Calculated properties

Cu2ZnGeTe3S (110) surface (Cm), terminated by a half-occupied layer of Te over Zn by r²SCAN+rVV10 → WF 5.0 eV
HoPd2Ge2 (101) surface (I4/mmm), terminated by Ho over Pd by r2SCAN → WF 2.8 eV
VPt8 (110) surface (I4/mmm), terminated by 3 Pt over VPt2 by r2SCAN → WF 5.4 eV
MgNbRu2 (P4/mmm), (101) surface, ending in half a plane of Mg over Ru by r2SCAN → WF 4.0 eV
DyCuGe (0001) surface (P63mc), terminated by Dy over Ge by r2SCAN → WF 3.6 eV
NbCoRuPt (001) surface (Pmmm), terminated by CoPt over NbRu by r2SCAN → WF 4.5 eV
Y4PTe3 (010) surface (Cmmm), terminated by Y over 2 Te by r²SCAN+rVV10 → WF 3.0 eV
Co2MnGe (Fm-3m), (111) surface, ending in half a plane of Co over Mn by r2SCAN → WF 3.9 eV
ErIrSn (P-62m), (11-21) surface, ending in 2 Ir over 2 Er by r2SCAN → WF 4.0 eV
HfZr2N (Cmc21), (021) surface, ending in Hf over Hf and N by r2SCAN → WF 3.5 eV
CaLaCuAl7 (100) surface (P4mm), terminated by CaAl4 over LaCuAl3 by r2SCAN → WF 3.9 eV
SrLaZn2Si2 (0001) surface (P-3m1), terminated by Sr over ZnSi by r2SCAN → WF 3.2 eV
Sc4Pd3Cu (001) surface (P4/mmm), terminated by Cu over Sc by r2SCAN → WF 4.3 eV
La2RhBi4 (100) surface (P-4m2), terminated by LaRhBi2 over LaBi2 by r²SCAN+rVV10 → WF 3.8 eV
La6SiSe2S3 (001) surface (C2/m), terminated by S over La and Se by r²SCAN+rVV10 → WF 3.5 eV
Ni2FeSe4 (20-1) surface (C2/m), terminated by Se over Ni by r2SCAN → WF 5.3 eV
Ba2La3Si7 (10-10) surface (P-62m), terminated by Si over Ba by r2SCAN → WF 3.1 eV
LaMg3Rh (P21/m), (010) surface, ending in half a plane of Mg over LaMgRh by r2SCAN → WF 3.3 eV
La5Si2Bi2 (100) surface (Cmce), terminated by Bi over 2 La by r²SCAN+rVV10 → WF 4.1 eV
La4As3O4 (010) surface (Amm2), terminated by La4As3O4 over La4As3O4 by r2SCAN → WF 2.4 eV
LaPd2Ga3 (0001) surface (P6/mmm), terminated by 3 Ga over LaPd2 by r2SCAN → WF 4.9 eV
Tm3Ir (Pnma), (001) surface, ending in 2 Tm over Tm by r2SCAN → WF 2.8 eV
NdCoSi3 (101) surface (I4mm), terminated by a half-occupied layer of Nd over Si by r2SCAN → WF 3.0 eV
MnFe3B4 (100) surface (Pm), terminated by MnB over FeB by r2SCAN → WF 4.4 eV